First-principles data

According to PBEsol on HSE06 geometries, a Si dangling bond (backed by three Si) (charge +1; 1.0 Å into the Si from the Si/SiO2 interface at the channel's upper face; nearest its centre are Si at 0.0 Å, Si at 2.3 Å and Si at 2.3 Å) in a stack of La-incorporated HfO2/SiO2 on Si(001) (remark: atoms' shifts narrowly missed their lab check; one small model of the interface) has a defect-induced initial-state Si 2p binding-energy shift averaged over 2 atoms 3.6 Å from the defect center of 0.16 eV, a defect-induced Si 2p BE shift in the initial-state approximation (one atom, 3.7 Å from the defect center) of 0.20 eV, a defect-induced initial-state O 1s binding-energy shift averaged over 2 atoms 3.7 Å from the defect center of 0.07 eV, an initial-state Si 2p core-level shift (CLS) in binding energy due to the defect for a single atom at 3.9 Å from its centre (lower in value of 2 inequivalent sites there) of 0.05 eV, an initial-state ΔBE(Si 2p) due to the defect (single atom, higher ΔBE of 2 site types 3.9 Å from defect center) of 0.18 eV and a defect-induced Si 2p BE shift in the initial-state approximation (one atom, 4.0 Å from the defect center) of 0.17 eV.